formula  functional  remark  result
Al(111) on SrIn2P2(0001)  r²SCAN+rVV10  this method failed a lab check: work of separation  work of separation (WoS) 1.49 J m-2
Pnnm OsP2(010) on R-3c Al2O3(01-12)  r²SCAN+rVV10  -  work of separation (WoS) 0.829 J m-2; closest atomic contact across the interface 1.60 Å; interfacial dipole shift 0.907 eV
Fm-3m Pt(111) on Pnma PtSi(011), fit 2  r²SCAN+rVV10  -  work of separation (WoS) 3.55 J m-2; closest atomic contact across the interface 2.23 Å; contact potential difference 0.867 eV
rhombohedral LaAlO3(11-20) on CuGaS2(110)  r²SCAN+rVV10  -  work of separation (WoS) 1.34 J m-2; closest atomic contact across the interface 1.89 Å; interfacial dipole shift -1.33 eV